Calculated properties

Al2RhNb (P4/mmm) | SCAN (remark: doubtful: it includes the strain energy of another functional's geometry) | energy of formation -0.85 eV per atom
InRh3Ca2 (R-3m) | PBEsol | energy of formation -0.45 eV per atom
PtTiTe4 (P-3m1) | HSE06+D3(BJ) | energy of formation -0.64 eV per atom
InAgSeS (I2_12_12_1) | r²SCAN+D4 (remark: doubtful: it includes the strain energy of another functional's geometry) | energy of formation -0.56 eV per atom
PdCl4 (I41md) | r²SCAN+SOC | energy of formation -0.40 eV per atom
TiO (P-6m2) | vdW-DF2 | energy of formation -2.71 eV per atom [observed: TiO (cubic, Fm-3m): formation enthalpy = -519.7 kJ/mol (298 K)]
Al2C3N6 (R-3c) | PBEsol | energy of formation -0.47 eV per atom
Ga7InSb8 (F-43m) | HSE06 | energy of formation -0.24 eV per atom
AlB3P3As (Pm) | LDA | energy of formation -0.16 eV per atom
Pd8Zr (I4/mmm) | r2SCAN | energy of formation -0.45 eV per atom
CrRh4 (I4/mmm) | HSE06 | energy of formation 0.18 eV per atom
WCo2B4 (Immm) | r2SCAN | energy of formation -0.29 eV per atom
WBaO4 (I4_1/amd) | LDA | energy of formation -2.86 eV per atom [observed: WBaO4 (I41/a): formation enthalpy = -1703 kJ/mol, or -2.942 eV/atom (298 K)]
Al6P5As (P3m1) | MS2 | energy of formation -0.73 eV per atom
W2ZnSi3 (P4mm) | PBEsol | energy of formation -0.15 eV per atom
Hg3PbSe2Te2 (Cm) | LDA | energy of formation -0.17 eV per atom